DFT (r2SCAN) gives a Si dangling bond (backed by two Si and one O) near the interface of HfO2 on Si(001) (0.4 Å into the Si from interface 1, the upper (001) face of Si against HfO2, total charge 0, reaction: Si• + HCl → Si-Cl + H) (remark: one path at one site in one model; the released atom ends up bonded, not free; the path dips below its end; the products have a lower arrangement; not checked against measurements) an energy of the final state with respect to the neutral dangling bond plus free HCl of 0.10 eV.